Calculated properties

## SrSnF6 [Fm-3m]
SCAN+rVV10 results
remark: doubtful: it includes the strain energy of another functional's geometry
ΔH_f: -3.30 eV/atom

## delafossite CuAlO2 [R-3m]
B1WC results
calculated widest band gap in the vicinity of the Fermi level: 3.407 eV
calculated E_LUMO − E_HOMO: 3.407 eV

## SrBi2S4 [R-3m], Sb incorporated on the Bi sublattice, 1 in 8
DD-RSH-CAM results
calculated widest band gap in the vicinity of the Fermi level: 1.812 eV
calculated E_LUMO − E_HOMO: 1.812 eV

## Rb3KNa2Li2Te4 [Fmm2]
SCAN results
calculated bandgap: 2.67 eV